formula & case & functional & remark & minimum Si–Si bond length [Å] & largest bonded Si–Si distance [Å] & silicon–silicon bond length to the adsorbed species [Å] \\
\hline
clean (100) surface of silicon with p(2×2) ordering of buckled dimers & surface Si atom (bonded to 3 Si, and to Si of the adsorbate; 0.2 Å below the adsorbate-free surface's top heavy atom) beside reacted SiMe3(NHSiMe3) (split into C3H9Si (on Si) and C3H10NSi (on Si)), adsorbed at a surface density of 0.85 × 10¹⁴ per cm² & r2SCAN+rVV10 & other products may be lower & 2.36 & 2.45 & 2.36 \\